First-principles data

Crystal	Symmetry	System	Theory	Remark	Result
cubic aluminium phosphide	-	sheared by +2.25% between the [110] and [001] axes	PET-OMAD-S (machine-learned potential)	-	softest optical mode frequency at q = 0 (negative if unstable) 429.2 cm^-1
cadmium(II) iodide (CdI2)	-	ultrathin sheet	rSCAN	-	formation enthalpy -0.87 eV/atom
Co2CaBa3O6	No. 8	-	PBE+U	-	V/N 16.6 Å³/atom
Ti2ZrHfO8	No. 12	-0.75% uniaxial strain parallel to [001]	PBE	-	E_strain 0.319 meV/atom; uniaxial stress (tension positive) -1.073 GPa
NaAgCl2	P3m1	-	PBE	-	formation enthalpy -1.14 eV/atom
Zr2LaNaO6	No. 123	P = 16 GPa	HSE06+D3(BJ)-ATM	-	calculated E_gap 4.82 eV
WNbS3Se	No. 156	+1.2% (0001) biaxial strain	PBE+D3(BJ)	doubtful: the average over energy may be far from the value at the Fermi level itself, and can even change the other way	DOS near E_F (about ±0.2 eV) 0.459 states/eV per atom
ScIn3Ga2P6	Cm	-	PBEsol	-	average P-site bond length (4 nearest neighbors) 2.486 Å